{"compound": "molybdenum disilicide", "space_group": "I4/mmm, tetragonal", "system": "self-supporting film (orientation (001), thickness 0.78 nm), 6 atomic layers, both faces Si-terminated and cut 1.29 Å above the next Mo layer, with 9.7 N atoms/nm² adsorbed in an ordered layer on the top face, 300 K, current along [110]", "method": "DFT-r2SCAN", "remark": "not checked against measurements", "ballistic electrical conductance per unit width with a rigid -0.2 eV shift of the Fermi level [G₀/nm]": 4.34, "ballistic electrical conductance per unit width with a rigid -0.1 eV shift of the Fermi level [G₀/nm]": 4.94, "ballistic electrical conductance per unit width with a rigid +0.1 eV shift of the Fermi level [G₀/nm]": 6.72, "ballistic electrical conductance per unit width with a rigid +0.2 eV shift of the Fermi level [G₀/nm]": 6.45}
{"compound": "thermal ALD of NiAl on Al/Ni-terminated NiAl(110) using Ni(PF3)4 and then Al(CH3)3", "system": "doses: 10 Pa for 2 s then 100 Pa for 10 s, with 5 s purges", "method": "a mean-field microkinetic model on RPBE//rev-vdW-DF2 (worse than guessing on published processes)", "remark": "this model missed its lab check; saturation is unsure, as dense layers rebuild the surface; no growth of NiAl, with solid C favoured; that may be false, as this functional puts deposition too far uphill", "net Al deposition per ALD cycle at 200 °C [atoms/nm²]": 0.00, "net Ni deposition per ALD cycle at 200 °C [atoms/nm²]": 0.00}
{"compound": "asymmetric 21.8° grain boundary (1 -5 3)/(1 -17 5) (Σ21) in CsCl-type RuAl", "method": "DFT-r2SCAN", "remark": "a lower structure may exist", "interface excess volume per area [angstrom]": 0.34, "minimum Al-Al distance [angstrom]": 2.43, "smallest distance between an aluminum atom and any ruthenium atom [angstrom]": 2.35, "minimum Ru-Ru distance [angstrom]": 2.44}
{"compound": "Mo3Al", "space_group": "Pm-3n, cubic", "system": "fluorine displaced off-center from the aluminum lattice site", "method": "LAK + defect scattering theory", "remark": "not checked against measurements", "Δρ0/c in the dilute limit [μΩ cm per at.%]": 21.0}
{"compound": "a parallel bilayer of WSe2 sliding from AbA BcB to AbA CaC stacking", "system": "under a vertical pressure of 1 GPa, sites lettered from the bottom, anions in capitals", "method": "optB86b-vdW", "remark": "not checked against measurements; sensitive to the choice of valence shells", "potential energy barrier for sliding one layer over the other [meV per unit cell]": 22.42, "activation energy per unit area for layer sliding [meV/Å²]": 2.382, "maximum shear stress along the interlayer sliding path [MPa]": 631}
{"compound": "the gas-phase dissociative ionization e⁻ + MoClBr2 → MoClBr⁺ + Br + 2 e⁻", "method": "PBE0-D3(BJ)//ωB97X-D3(BJ)", "remark": "not checked against measurements", "thermochemical onset at 0 K [eV]": 11.86}
{"compound": "amorphous In-Zn oxide (In:Zn = 1:1)", "system": "Zn atom (bonded to 4 O; to 5 O without the defect; 2.57 Å from the defect) at an O vacancy (charge 0; the missing O was bonded to 2 In and 3 Zn; nearest metals Zn at 1.7 Å, In at 2.0 Å, Zn at 2.2 Å, Zn at 2.6 Å and In at 2.6 Å)", "method": "DFT-r2SCAN", "remark": "such values missed their lab check; a learned potential made the glass; the sign means little, as η is near 1", "electric quadrupole interaction constant C_Q(⁶⁷Zn) [MHz]": 27.8, "quadrupole asymmetry parameter η": 0.91}
{"compound": "gaseous Ti(NEtMe)2", "system": "name: bis(ethylmethylamido)titanium", "method": "ωB97M-V//ωB97X-D3(BJ)", "lowest-energy spin multiplicity": 3}
{"compound": "hafnium silicate", "space_group": "I41/amd, tetragonal", "system": "Y(Si)", "method": "r2SCAN with HSE06 band edges + a polaron self-interaction correction", "remark": "such peaks were too low in GaN; this method missed its lab check on levels", "PL peak position for radiative electron capture by the 0 charge state [eV]": 3.59}
{"compound": "o-Hf0.5Zr0.5O2(100) on a-SiO2", "system": "O atom (bonded to 2 Hf at 2.10 to 2.33 Å and 2 Zr at 2.11 to 2.23 Å; 2.1 Å from the defect's centre; 3.0 Å into the orthorhombic Hf0.5Zr0.5O2 from the interface) at interstitial H (charge -1; 3.4 Å into the orthorhombic Hf0.5Zr0.5O2 from the interface) in a stack", "method": "r2SCAN ΔSCF on HSE06 geometries", "remark": "atoms' shifts narrowly missed their lab check; one small model of the interface; the alloy is an ordered stand-in", "O 1s core-level shift (CLS) referenced to the same atom in the defect-free cell [eV]": -0.25}
{"compound": "isolated Ti atom on free-standing monolayer octahedral (1T) PtSe2 with one Pt site vacant", "method": "rev-vdW-DF2 on r2SCAN+rVV10 geometries", "remark": "the same calculation in r2SCAN+rVV10 missed its lab check; may not be converged; the atom pulls one of the sheet's from its place; a much deeper state that heals the lattice may be missing", "−ΔE_ads at the most stable site, relative to the free atom [eV]": 10.24}
{"compound": "bare Cu(100) substrate", "system": "ordered monolayer of the alkyne C10H18 (R-C≡CH → RCC* + ½ H2, R = octyl), 5.26 molecules per nm², 2 per cell", "method": "optB88-vdW on rev-vdW-DF2 geometries", "remark": "not checked against measurements; noisy by about 0.05 eV", "work function of the bare surface [eV]": 4.84}
{"compound": "hexagonal gallium nitride", "system": "Co(i), charge +2, spin 3/2, about C3v symmetry", "method": "DD-PBE0 on HSE06 geometries", "total spin population on the Co atoms [electrons]": 2.47, "total spin population on the Ga atoms [electrons]": 0.05, "total spin population on the N atoms [electrons]": 0.48}
{"compound": "Sc-doped wurtzite GaN with Sc on 4.17% of cation sites", "system": "stress-free, one quasi-random Ga46Sc2N48 cell, uniform polarization reversal through the layered hexagonal structure", "method": "DFT (LDA)", "spontaneous polarisation along c, taken as half the switched charge [μC/cm2]": 134.8}
{"compound": "a-Al2O3 with a surface OH coverage of 7.2 per nm²", "system": "reaction [C2H5O]* + Hf(NMe2)4 → NMe2* + [C2H5O]Hf(NMe2)3 (Hf(NMe2)4 = tetrakis(dimethylamido)hafnium) at a full inhibitor layer of ethanol (bound by EtOH + OH* → C2H5O* + H2O; 5.4 per nm²), 1.11 nm² cell", "method": "HSE06-D3(BJ)//r2SCAN+rVV10", "remark": "not checked against measurements; one patch of a glass that a learned potential made; the separated products may be too high; the slab has a lower form", "ΔE_rxn (separated reactants → separated products) [eV]": 0.97}
{"compound": "gas-phase dissociation PH2Me⁺ → PHMe⁺ + H", "method": "ωB97M-V//ωB97X-D3(BJ)", "remark": "not checked against measurements", "dissociation energy at 0 K [eV]": 3.03}